DFT results

Compound	Method	Swelling with the Li, against the emptied crystal [%]	Mean voltage for removing all the Li [V]	Mean binding energy of the Li [eV]	Energy above rivals with all the Li removed [meV per atom]	Specific energy as a cathode for Li [Wh/kg]
triphylite (LiFePO4)	r2SCAN+U	5.5	3.38	3.38	-22	574